When ThOsH6 in R-3m, no. 166 is calculated with r²SCAN (remark: without LO-TO splitting), the highest Γ-point phonon frequency is 2121 1/cm.

We ran GGA-PBEsol on TaVPt6 in Cmmm (remark: without LO-TO splitting) and found that its highest Γ-point phonon frequency is 194 1/cm.

When PtNiCoAl3 in P4mm, no. 99 is calculated with HSE06 (remark: without LO-TO splitting), the highest Γ-point phonon frequency is 383 1/cm.

We ran PET-MAD-S 1.6 (machine-learned potential) on TiRh7 in Fm-3m, no. 225 (+3% biaxial strain in the (001) plane, other dimensions held) (remark: without LO-TO splitting) and found that its highest Γ-point phonon frequency is 211 1/cm.